Calculated properties

| formula | functional | remark | thermodynamic threshold energy at 0 K [eV] |
|---|---|---|---|
| dissociative electron capture by gaseous SnHI₃ to give SnHI₂ + I⁻ | ωB97M-V//ωB97X-D3(BJ) | not checked against measurements | -0.52 |
| the gas-phase dissociative electron attachment e⁻ + TiF2(NMe2) → TiF(NMe2)⁻ + F | PBE0-D3(BJ)//ωB97X-D3(BJ) | not checked against measurements | 5.95 |
| the gas-phase dissociative ionization e⁻ + BMe2(OiPr) → BMe(OiPr) + CH3⁺ + 2 e⁻ | B2GP-PLYP-D3(BJ)//ωB97X-D3(BJ) | not checked against measurements | 14.02 |
| dissociative electron ionisation of an isolated TeOBr₂ molecule into TeOBr⁺, atomic bromine and 2 outgoing electrons | CCSD(T)//ωB97X-D3(BJ) | not checked against measurements | 10.92 |